{"compound": "Li4IrO5", "space_group": "I4/m", "method": "DFT (PBEsol)", "density of states within about 0.2 eV of the Fermi level [states/eV per atom]": 0.514}